amorphous InGaZnO4 of low density (5.24 g/cm³), O atom (bonded to 2 Ga and 1 Zn at 1.83 to 1.97 Å), defect-free, quenched sample 2
functional: HSE06 on r²SCAN geometries
remark: such values missed their lab check; a learned potential made the glass
¹⁷O C_Q: 5.81 MHz